DFT results

Within transition-state theory on r2SCAN+rVV10 (no better than guessing on published processes), the initial uptake of bis(cyclopentadienyl)cobalt after the inhibitor acetylacetone (enol) (100 Pa; a layer with a one-molecule gap in each cell wherever it stays) on bare Cu(111) versus amorphous SiO2 with 4.1 OH per nm² (precursor at 10 Pa) (remark: this method missed its lab check on sticking probabilities; first steps on ideal surfaces, not a film's selectivity; one patch of a glass that a learned potential made; the slab has a lower form; this approach missed its lab check on selectivity; uptake on Cu(111) is rough) is found to have a log10 of the ratio of the uptake rate on Cu(111) to that on SiO2 at 150 °C of -0.5, a log10 of the ratio of the uptake rate on Cu(111) to that on SiO2 at 250 °C of -0.8 and a log10 of the ratio of the uptake rate on Cu(111) to that on SiO2 at 350 °C of -0.8.